DFT results

formula & symmetry & functional & remark & formation energy [eV per atom] \\
\hline
In7P6As & No. 160 & PBE+D3(BJ) & doubtful: it includes the strain energy of another functional's geometry & -0.2 \\
FeTm2C4 & No. 72 & PBE & - & -0.3 \\
HfVCN & No. 160 & MACE-MPA-0 (machine-learned potential) & - & -1.0 \\
Ti7NbN8 & C2/m & PBEsol & - & -1.8 \\